First-principles data

F + Pb system (two neutral atoms in free space), lowest electronic state found, relative to the separate atoms by scalar-relativistic Hartree-Fock (remark: not checked against measurements; lacks spin-orbit coupling, which matters here) → interaction energy (1.5 Å apart) 4.864 eV, interaction energy (1.6 Å apart) 1.345 eV, interaction energy (1.8 Å apart) -1.861 eV
H + Hg system (two neutral atoms in free space), lowest electronic state found, relative to the separate atoms by scalar-relativistic PBE0 (remark: not checked against measurements) → interaction energy (0.07 Å apart) 8613.6 eV, interaction energy (0.1 Å apart) 4899.8 eV, interaction energy (0.125 Å apart) 3344.0 eV, interaction energy (0.15 Å apart) 2383.9 eV, interaction energy (0.2 Å apart) 1324.4 eV, interaction energy (0.25 Å apart) 813.7 eV
Sr + Xe system (two neutral atoms in free space), lowest electronic state found, relative to the separate atoms by scalar-relativistic Hartree-Fock (remark: not checked against measurements) → interaction energy (0.8 Å apart) 634.9 eV, interaction energy (0.9 Å apart) 410.9 eV, interaction energy (1 Å apart) 279.9 eV, interaction energy (1.1 Å apart) 197.0 eV, interaction energy (1.2 Å apart) 141.1 eV, interaction energy (1.3 Å apart) 102.2 eV
Ti + Cu system (two neutral atoms in free space), lowest electronic state found, relative to the separate atoms by scalar-relativistic Hartree-Fock (remark: not checked against measurements) → interaction energy (0.2 Å apart) 11660.6 eV, interaction energy (0.25 Å apart) 7080.5 eV, interaction energy (0.3 Å apart) 4550.9 eV, interaction energy (0.35 Å apart) 3090.2 eV, interaction energy (0.4 Å apart) 2196.9 eV, interaction energy (0.45 Å apart) 1589.6 eV
He + Mg system (two neutral atoms in free space), lowest electronic state found, relative to the separate atoms by scalar-relativistic ωB97M-V (remark: not checked against measurements) → interaction energy (0.25 Å apart) 395.7 eV, interaction energy (0.3 Å apart) 273.4 eV, interaction energy (0.35 Å apart) 200.3 eV, interaction energy (0.4 Å apart) 154.1 eV, interaction energy (0.45 Å apart) 122.3 eV, interaction energy (0.5 Å apart) 98.43 eV
Cr + Lu system (two neutral atoms in free space), lowest electronic state found, relative to the separate atoms by scalar-relativistic PBE0 (remark: not checked against measurements) → interaction energy (0.7 Å apart) 629.9 eV, interaction energy (0.8 Å apart) 355.4 eV, interaction energy (0.9 Å apart) 204.7 eV, interaction energy (1 Å apart) 121.6 eV, interaction energy (1.1 Å apart) 74.18 eV, interaction energy (1.2 Å apart) 45.84 eV
La + Hf system (two neutral atoms in free space), lowest electronic state found, relative to the separate atoms by scalar-relativistic LDA (remark: not checked against measurements; lacks spin-orbit coupling, which matters here) → interaction energy (1.1 Å apart) 185.9 eV, interaction energy (1.2 Å apart) 119.3 eV, interaction energy (1.3 Å apart) 77.16 eV, interaction energy (1.4 Å apart) 49.28 eV, interaction energy (1.5 Å apart) 30.96 eV, interaction energy (1.6 Å apart) 18.75 eV
Na + Rb system (two neutral atoms in free space), lowest electronic state found, relative to the separate atoms by scalar-relativistic MP2 (remark: not checked against measurements) → interaction energy (3 Å apart) -0.231 eV
Na + La system (two neutral atoms in free space), lowest electronic state found, relative to the separate atoms by scalar-relativistic Hartree-Fock (remark: not checked against measurements) → interaction energy (1.1 Å apart) 76.23 eV, interaction energy (1.2 Å apart) 55.14 eV, interaction energy (1.3 Å apart) 40.62 eV, interaction energy (1.4 Å apart) 30.03 eV, interaction energy (1.5 Å apart) 21.95 eV, interaction energy (1.6 Å apart) 15.96 eV
Kr + Bi system (two neutral atoms in free space), lowest electronic state found, relative to the separate atoms by scalar-relativistic ωB97M-V (remark: not checked against measurements) → interaction energy (0.35 Å apart) 10196.4 eV, interaction energy (0.4 Å apart) 7048.2 eV, interaction energy (0.45 Å apart) 4964.2 eV, interaction energy (0.5 Å apart) 3548.2 eV, interaction energy (0.6 Å apart) 1943.3 eV, interaction energy (0.7 Å apart) 1147.8 eV
an isolated pair of neutral Rb and Ta atoms, lowest electronic state found, relative to the separate atoms by scalar-relativistic Hartree-Fock (remark: not checked against measurements) → interaction energy (0.35 Å apart) 9179.4 eV, interaction energy (0.4 Å apart) 6287.0 eV, interaction energy (0.45 Å apart) 4439.3 eV, interaction energy (0.5 Å apart) 3177.5 eV, interaction energy (0.6 Å apart) 1662.5 eV, interaction energy (0.7 Å apart) 939.6 eV
Na + Cd system (two neutral atoms in free space), lowest electronic state found, relative to the separate atoms by scalar-relativistic CCSD(T) (remark: not checked against measurements) → interaction energy (1.8 Å apart) 4.620 eV, interaction energy (2 Å apart) 2.481 eV, interaction energy (2.2 Å apart) 1.315 eV, interaction energy (2.4 Å apart) 0.662 eV, interaction energy (2.6 Å apart) 0.300 eV, interaction energy (2.8 Å apart) 0.106 eV
Br + Pd system (two neutral atoms in free space), lowest electronic state found, relative to the separate atoms by scalar-relativistic LDA (remark: not checked against measurements) → interaction energy (2.2 Å apart) -3.214 eV
an isolated pair of neutral K and Hg atoms, lowest electronic state found, relative to the separate atoms by scalar-relativistic ωB97M-V (remark: not checked against measurements) → interaction energy (0.3 Å apart) 8739.2 eV, interaction energy (0.35 Å apart) 5885.9 eV, interaction energy (0.4 Å apart) 4074.3 eV, interaction energy (0.45 Å apart) 2888.8 eV, interaction energy (0.5 Å apart) 2102.6 eV, interaction energy (0.6 Å apart) 1191.9 eV
an isolated pair of neutral K and Sn atoms, lowest electronic state found, relative to the separate atoms by scalar-relativistic r²SCAN (remark: not checked against measurements) → interaction energy (0.25 Å apart) 9861.6 eV, interaction energy (0.3 Å apart) 6545.4 eV, interaction energy (0.35 Å apart) 4415.6 eV, interaction energy (0.4 Å apart) 3102.2 eV, interaction energy (0.45 Å apart) 2254.0 eV, interaction energy (0.5 Å apart) 1686.1 eV
Zr + Ru system (two neutral atoms in free space), lowest electronic state found, relative to the separate atoms by scalar-relativistic PBE0 (remark: not checked against measurements) → interaction energy (0.3 Å apart) 10500.8 eV, interaction energy (0.35 Å apart) 7137.2 eV, interaction energy (0.4 Å apart) 5065.9 eV, interaction energy (0.45 Å apart) 3551.2 eV, interaction energy (0.5 Å apart) 2555.8 eV, interaction energy (0.6 Å apart) 1436.9 eV
Mo + Sb system (two neutral atoms in free space), lowest electronic state found, relative to the separate atoms by scalar-relativistic Hartree-Fock (remark: not checked against measurements) → interaction energy (1.4 Å apart) 55.87 eV, interaction energy (1.5 Å apart) 38.02 eV, interaction energy (1.6 Å apart) 26.06 eV, interaction energy (1.8 Å apart) 12.34 eV, interaction energy (2 Å apart) 5.407 eV, interaction energy (2.2 Å apart) 2.112 eV
K + Ta system (two neutral atoms in free space), lowest electronic state found, relative to the separate atoms by scalar-relativistic MP2 (remark: not checked against measurements; lacks spin-orbit coupling, which matters here) → interaction energy (1.6 Å apart) 12.70 eV, interaction energy (1.8 Å apart) 5.956 eV, interaction energy (2.4 Å apart) 0.652 eV, interaction energy (2.6 Å apart) -0.011 eV, interaction energy (2.8 Å apart) -0.223 eV
Ge + Se system (two neutral atoms in free space), lowest electronic state found, relative to the separate atoms by scalar-relativistic PBE0 (remark: not checked against measurements) → interaction energy (1.2 Å apart) 45.48 eV, interaction energy (1.3 Å apart) 27.79 eV, interaction energy (1.4 Å apart) 15.93 eV, interaction energy (1.5 Å apart) 7.966 eV, interaction energy (1.6 Å apart) 2.684 eV, interaction energy (1.8 Å apart) -2.890 eV
Mn + Re system (two neutral atoms in free space), lowest electronic state found, relative to the separate atoms by scalar-relativistic LDA (remark: not checked against measurements; lacks spin-orbit coupling, which matters here) → interaction energy (1.6 Å apart) -0.999 eV, interaction energy (1.8 Å apart) -2.955 eV, interaction energy (2 Å apart) -2.804 eV, interaction energy (2.2 Å apart) -2.354 eV
Se + Au system (two neutral atoms in free space), lowest electronic state found, relative to the separate atoms by scalar-relativistic CCSD(T) (remark: not checked against measurements) → interaction energy (0.5 Å apart) 3189.8 eV, interaction energy (0.6 Å apart) 1679.0 eV, interaction energy (0.7 Å apart) 956.2 eV, interaction energy (0.8 Å apart) 576.5 eV, interaction energy (0.9 Å apart) 355.6 eV, interaction energy (1 Å apart) 220.7 eV
K + Se system (two neutral atoms in free space), lowest electronic state found, relative to the separate atoms by scalar-relativistic PBE0 (remark: not checked against measurements) → interaction energy (0.5 Å apart) 1215.2 eV, interaction energy (0.6 Å apart) 676.5 eV, interaction energy (0.7 Å apart) 413.7 eV, interaction energy (0.8 Å apart) 269.4 eV, interaction energy (0.9 Å apart) 179.3 eV, interaction energy (1 Å apart) 119.4 eV
an isolated pair of neutral F and Mg atoms, lowest electronic state found, relative to the separate atoms by scalar-relativistic MP2 (remark: not checked against measurements) → interaction energy (1.5 Å apart) -3.914 eV
Si + Ni system (two neutral atoms in free space), lowest electronic state found, relative to the separate atoms by scalar-relativistic r²SCAN (remark: not checked against measurements) → interaction energy (1.1 Å apart) 30.40 eV, interaction energy (1.2 Å apart) 18.01 eV, interaction energy (1.3 Å apart) 10.27 eV, interaction energy (1.4 Å apart) 5.066 eV, interaction energy (1.5 Å apart) 1.653 eV, interaction energy (1.6 Å apart) -0.532 eV
Br + La system (two neutral atoms in free space), lowest electronic state found, relative to the separate atoms by scalar-relativistic Hartree-Fock (remark: not checked against measurements) → interaction energy (0.7 Å apart) 959.1 eV, interaction energy (0.8 Å apart) 582.4 eV, interaction energy (0.9 Å apart) 371.8 eV, interaction energy (1 Å apart) 249.2 eV, interaction energy (1.1 Å apart) 171.6 eV, interaction energy (1.2 Å apart) 119.7 eV
N + Hf system (two neutral atoms in free space), lowest electronic state found, relative to the separate atoms by scalar-relativistic LDA (remark: not checked against measurements; lacks spin-orbit coupling, which matters here) → interaction energy (1.4 Å apart) -3.578 eV, interaction energy (1.5 Å apart) -5.936 eV
an isolated pair of neutral He and Tc atoms, lowest electronic state found, relative to the separate atoms by scalar-relativistic ωB97M-V (remark: not checked against measurements) → interaction energy (2.2 Å apart) 0.481 eV, interaction energy (2.4 Å apart) 0.343 eV, interaction energy (2.6 Å apart) 0.229 eV
Ca + Pb system (two neutral atoms in free space), lowest electronic state found, relative to the separate atoms by scalar-relativistic r²SCAN (remark: not checked against measurements) → interaction energy (0.3 Å apart) 9347.5 eV, interaction energy (0.35 Å apart) 6292.7 eV, interaction energy (0.4 Å apart) 4344.5 eV, interaction energy (0.45 Å apart) 3081.2 eV, interaction energy (0.5 Å apart) 2251.1 eV, interaction energy (0.6 Å apart) 1281.8 eV
an isolated pair of neutral B and Co atoms, lowest electronic state found, relative to the separate atoms by scalar-relativistic MP2 (remark: not checked against measurements) → interaction energy (0.1 Å apart) 9642.1 eV, interaction energy (0.125 Å apart) 6727.3 eV, interaction energy (0.15 Å apart) 4908.5 eV, interaction energy (0.2 Å apart) 2814.7 eV, interaction energy (0.25 Å apart) 1727.3 eV, interaction energy (0.3 Å apart) 1123.3 eV
an isolated pair of neutral Al and V atoms, lowest electronic state found, relative to the separate atoms by scalar-relativistic CCSD(T) (remark: not checked against measurements) → interaction energy (0.45 Å apart) 878.1 eV, interaction energy (0.5 Å apart) 647.3 eV, interaction energy (0.6 Å apart) 381.5 eV, interaction energy (0.7 Å apart) 245.3 eV, interaction energy (0.8 Å apart) 163.6 eV, interaction energy (0.9 Å apart) 106.6 eV
an isolated pair of neutral P and Hf atoms, lowest electronic state found, relative to the separate atoms by scalar-relativistic r²SCAN (remark: not checked against measurements; lacks spin-orbit coupling, which matters here) → interaction energy (1.5 Å apart) 11.29 eV, interaction energy (1.6 Å apart) 5.764 eV, interaction energy (1.8 Å apart) -0.829 eV, interaction energy (2 Å apart) -3.432 eV
an isolated pair of neutral F and Se atoms, lowest electronic state found, relative to the separate atoms by scalar-relativistic r²SCAN (remark: not checked against measurements) → interaction energy (0.45 Å apart) 847.1 eV, interaction energy (0.5 Å apart) 623.5 eV, interaction energy (0.6 Å apart) 360.3 eV, interaction energy (0.7 Å apart) 215.8 eV, interaction energy (0.8 Å apart) 125.7 eV, interaction energy (0.9 Å apart) 70.94 eV